Benchmark for Ca2GeS4 (Pnma)

Density: calculated: r2SCAN meta-GGA 2.62 g/cm³; r²SCAN+rVV10 2.66 g/cm³; HSE06 hybrid DFT 2.6 g/cm³ | lab: 2.58 g/cm³ (orthorhombic); 2.66 g/cm³ (orthorhombic, calculated from X-ray cell)